Calculated properties

Compound, Symmetry, Case, Theory, E_vac − EF [eV]
cubic antiperovskite Mn3AgN(110) surface, -, "top layer half a layer of MnAgN, then 2 Mn", DFT-r2SCAN, 3.76
orthorhombic HfBe(110) surface, Cmcm, "top layer Hf, then Be", DFT-r2SCAN, 3.03
AgCu2MnSe4, I-42m, "(101) surface, ending in Se over Cu", DFT-r2SCAN, 5.79
CaPt3Ga2, P6/mmm, "(0001) surface, ending in 3 Pt over CaGa2", DFT-r2SCAN, 5.02
cubic Mn3GaN(110) surface, Pm-3m, "top layer half a layer of Mn, then MnGaN", DFT-r2SCAN, 3.94
orthorhombic LaYNiPd(011) surface, Amm2, "top layer Y, then Pd", DFT-r2SCAN, 2.58
orthorhombic ThFe2Al10(001) surface, Cmcm, "top layer Al, then Al and Fe2Al2", DFT-r2SCAN, 4.22
MnP-type RuAs(001) surface, -, "top layer As, then Ru", DFT-r2SCAN, 5.05
HoCuPb, P63mc, "(10-12) surface, ending in Pb over Ho2Cu", DFT-r2SCAN, 4.05
L12 Fe3Al, Pm-3m, "(110) surface, ending in 2 Fe over FeAl", DFT-r2SCAN, 3.89
SrAlGe, P-6m2, "(0001) surface, ending in AlGe over Sr", DFT-r2SCAN, 4.57
hexagonal Zr5Sn3Se(11-22) surface, P6_3/mcm, "top layer Sn, then 2 Zr", DFT-r2SCAN, 3.96
cubic CoBe5(100) surface, F-43m, "top layer 2 Be, then Co", DFT-r2SCAN, 4.70
monoclinic CoTi2S4(100) surface, C2/m, "top layer half a layer of Co, then 2 S", DFT-r2SCAN, 3.98
La2Cu3Ga, Fmmm, "(010) surface, ending in LaCuGa over LaCu2", DFT-r2SCAN, 3.59
cubic RuRhGa2(110) surface, Fm-3m, "top layer RuRhGa2, then RuRhGa2", DFT-r2SCAN, 4.74
triclinic Sr3MnN4(001) surface, P1, "top layer Sr, then Sr and Sr", DFT-r2SCAN, 2.78
orthorhombic YNi4Si(110) surface, Cmmm, "top layer Ni, then NiSi", DFT-r2SCAN, 4.78
BiSe2, C2/m, "(20-3) surface, ending in Se over Se and Se", r2SCAN+rVV10, 5.89
Ta4CoP, P4/mcc, "(110) surface, ending in half a plane of Ta over Ta and Ta", DFT-r2SCAN, 4.05
orthorhombic Sc5TiZn6(100) surface, Cmmm, "top layer Sc5TiZn6, then Sc5TiZn6", DFT-r2SCAN, 3.87
Ti8CN4, R-3m, "(0001) surface, ending in 4 Ti over 4 N", DFT-r2SCAN, 4.86
orthorhombic Nb2B3(110) surface, Cmcm, "top layer Nb, then Nb and B", DFT-r2SCAN, 4.13
cubic TaW3(110) surface, Fm-3m, "top layer TaW3, then TaW3", DFT-r2SCAN, 4.78